Simulation summary

Ge<sub>7</sub>Si<sub>5</sub> [#156] by LDA → calculated HOMO-LUMO gap 0.043 eV
NaAgSc2Te4 [P4/mmm], I substituting for Te (next to 2 Ag and 4 Sc), 1 in 16 by PBE → average DOS within approximately ±0.4 eV of the Fermi level 0.312 states/eV per atom
Cu<sub>2</sub>SnS<sub>3</sub> (dicopper tin trisulfide) [#9], (010) surface, thickness t = 17.2 Å by PBEsol → average distance from each atom to its closest neighbor 2.287 Å, slab thickness between the outermost nuclei 15.65 Å, smallest interatomic separation 2.201 Å
Al5PAs4 [Imm2] by PBE → calculated energy band gap 1.45 eV
NaCuO<sub>2</sub> (sodium cuprate(III)) [#12], Li<sub>Na</sub> center, 1-in-12 replacement by HSEsol → calculated largest spacing between adjacent energy levels near the Fermi level 2.380 eV, calculated HOMO-LUMO gap 2.380 eV
orthorhombic platinum monosilicide [#62] by PW91 → average DOS within approximately ±0.4 eV of the Fermi level 0.251 states/eV per atom
MnPtSb [F-43m], (110) surface, 6.6 Å film by r2SCAN (remark: doubtful: it includes the strain energy of another functional's geometry) → γ<sub>surf</sub> 1.13 J/m^2
magnesium zinc oxide (Mg<sub>5</sub>ZnO<sub>6</sub>) [#187], neutral V<sub>O</sub> center (site 4 of 4), 36-atom cell, chemical potentials of the pure elements by PBEsol+D3(BJ) (remark: doubtful: it includes the strain energy of another functional's geometry) → formation energy E<sub>f</sub> 4.80 eV
h-Al<sub>2</sub>Ti, (010) surface, thickness t = 12.1 Å by LDA → γ<sub>surf</sub> 1.92 J/m^2
W<sub>6</sub>Mo intermetallic [#12], (110) surface, thickness t = 8.7 Å by r2SCAN+SOC → workfunction 4.62 eV
NbMoAl10 [R-3], neutral Mo vacancy, 48-atom cell by rev-vdW-DF2 → average DOS within approximately ±0.4 eV of the Fermi level 0.269 states/eV per atom
Li<sub>2</sub>RhPtGa<sub>4</sub> intermetallic [#166], In<sub>Ga</sub> center (14-fold site), in-plane biaxial strain of +2%, (0001) orientation (pseudocubic {111}), 1-in-16 substitution by PBE → substitution energy 0.34 eV
magnesium mercury sulfide (MgHg<sub>4</sub>S<sub>5</sub>) [#119] by PBEsol → c<sub>44</sub> 24.14 GPa
tetragonal diiron arsenide, neutral V<sub>As</sub> center, 24-atom host supercell by BLYP → average DOS within approximately ±0.4 eV of the Fermi level 0.915 states/eV per atom, spin polarization near the Fermi level -43.63 %, total spin moment per cell 30.02 μB, largest on-site spin moment 2.618 μB
w-boron nitride by MACE-MPA-0 (machine-learned potential) → enthalpy of formation -1.25 eV/atom [experimental value: formation enthalpy = -262 kJ/mol (w-BN (wurtzitic), 298 K, derived from measured w-BN to h-BN transformation enthalpy, differential scanning calorimetry)]
NiSi<sub>2</sub> (nickel disilicide) [#225], (111) surface, thickness t = 12.4 Å by PBE (remark: doubtful: it includes the strain energy of another functional's geometry) → γ<sub>surf</sub> 1.02 J/m^2